{"compound": "Fe₂MnO₅", "space_group": "Cc", "method": "PBEsol+DMFT at 600 K with no U on the anions", "photon energy at which an insulator's DMFT absorption coefficient reaches 5 μm⁻¹ [eV]": 1.2, "absorption coefficient at a wavelength of 633 nm from dynamical mean-field theory [per μm]": 16.3, "DMFT reflectance at 633 nm [%]": 22, "energy gap of the paramagnetic state in the DFT+DMFT calculation of optical properties [eV]": 1.0, "solar absorptance α_s of a 200 nm thick film (DMFT) [%]": 74}
{"compound": "Nb6V3O11", "space_group": "C2", "method": "r2SCAN+DMFT at 600 K with no U on the anions", "photon energy at which an insulator's DMFT absorption coefficient reaches 5 μm⁻¹ [eV]": 1.4, "α_sol (200 nm insulator film, DMFT) [%]": 73, "absorption coefficient at a wavelength of 633 nm from dynamical mean-field theory [per μm]": 21.3, "DMFT reflectance at 633 nm [%]": 38}
{"compound": "vanadium monoxide", "space_group": "Cmcm", "method": "r2SCAN+DMFT at 600 K with no U on the anions", "photon energy at which an insulator's DMFT absorption coefficient reaches 5 μm⁻¹ [eV]": 1.8, "solar absorptance α_s of a 200 nm thick film (DMFT) [%]": 53, "absorption coefficient at a wavelength of 633 nm from dynamical mean-field theory [per μm]": 8.2, "energy gap of the paramagnetic state in the DFT+DMFT calculation of optical properties [eV]": 1.3}
{"compound": "FeBi₃O₆", "space_group": "Cmc2₁", "method": "PBEsol+DMFT at 600 K with no U on the anions", "photon energy at which an insulator's DMFT absorption coefficient reaches 5 μm⁻¹ [eV]": 2.3, "absorption coefficient at a wavelength of 633 nm from dynamical mean-field theory [per μm]": 0.0, "DMFT reflectance at 633 nm [%]": 23, "energy gap of the paramagnetic state in the DFT+DMFT calculation of optical properties [eV]": 2.1, "solar absorptance α_s of a 200 nm thick film (DMFT) [%]": 25}
{"compound": "WVO₄", "space_group": "I4₁md", "method": "r2SCAN+DMFT at 600 K with no U on the anions", "photon energy at which an insulator's DMFT absorption coefficient reaches 5 μm⁻¹ [eV]": 1.1, "solar absorptance α_s of a 200 nm thick film (DMFT) [%]": 78, "absorption coefficient at a wavelength of 633 nm from dynamical mean-field theory [per μm]": 18.8, "DMFT reflectance at 633 nm [%]": 22}